Computed values

Formula, Space group, Functional, Result
RbTlGeSe3, C2/m, r2SCAN+rVV10, Vzz at the Rb nucleus 3.18 ×10²¹ V/m²; ηQ(Rb) 0.24; absolute value of eQV_zz/h at the rubidium nucleus 10.3 MHz; highest nuclear quadrupole resonance frequency of rubidium 5.18 MHz; Vzz at the Tl nucleus -11.0 ×10²¹ V/m²; ηQ(Tl) 0.57
ScSnF7, P21, r2SCAN, Vzz at the Sc nucleus 2.73 ×10²¹ V/m²; ηQ(Sc) 0.52; absolute value of eQV_zz/h at the scandium nucleus 14.5 MHz; highest nuclear quadrupole resonance frequency of scandium 3.02 MHz; Vzz at the Sn nucleus -5.61 ×10²¹ V/m²; ηQ(Sn) 0.08
In5 Mg4 Pd2, P2/m, r2SCAN, Vzz at the Pd nucleus -2.76 ×10²¹ V/m²; ηQ(Pd) 0.51; absolute value of eQV_zz/h at the palladium nucleus 44.1 MHz; highest nuclear quadrupole resonance frequency of palladium 12.6 MHz
C9H27Si3Sn, R32, r2SCAN+rVV10, Vzz at the Sn nucleus 9.08 ×10²¹ V/m²; ηQ(Sn) 0.00; Vzz at the Si nucleus 1.88 ×10²¹ V/m²; ηQ(Si) 0.14